1. Ba7Nb(BO3)6 [R-3]: r2SCAN ∂Eg/∂p 5.3 meV/GPa, theoretical volumetric deformation potential of the energy gap -0.33 eV, theoretical hydrostatic deformation potential of the lowest direct gap (dE/d ln V) -0.41 eV, bulk modulus under hydrostatic loading 62.0 GPa
2. La12GeSi5 [Immm]: r2SCAN resistivity × MFP, worst axis 59.3 ×10⁻¹⁶ Ω m²
3. ZrAgGa2 [P4/mmm, No. 123]: r2SCAN elastic constant C11 167 GPa, elastic constant C12 89.3 GPa, elastic constant C13 82.0 GPa, elastic constant C33 179 GPa, elastic constant C44 65.3 GPa, elastic constant C66 68.0 GPa
4. La2Au2SnSi [P3m1, No. 156]: r2SCAN Im ε_inter at ħω = 3 eV 11, Im ε_inter at ħω = 5 eV 10
5. palladous nitrate [P2_1/c, No. 14]: r2SCAN+rVV10 principal EFG component Vzz at the N site 1.56 ×10²¹ V/m², η of the EFG at N 0.96, magnitude of the N quadrupole coupling constant 0.773 MHz, N NQR frequency ν_NQR (highest line) 0.765 MHz
6. Cd4O3F [Pmn2_1, No. 31]: r2SCAN formation energy from the elements -1.29 eV atom⁻¹
7. RhPt2Bi4 [C2/m, No. 12]: r2SCAN resistivity × MFP, worst axis 25.6 ×10⁻¹⁶ Ω m²
8. Rb2CmTe3O12 [C2/m, No. 12]: HSE06 theoretical minimum direct energy gap 1.68 eV, theoretical energy gap including spin-orbit interaction 1.59 eV